Calculated properties

Q: What does WC give for B2AsSb (P-4m2) (+1% biaxial strain in the (001) plane)?
A: The calculated Eg is 0.8 eV.

Q: What does DFT-PBE give for NaLiNi4O6 (P-3m1)?
A: The calculated Eg is 0.0 eV.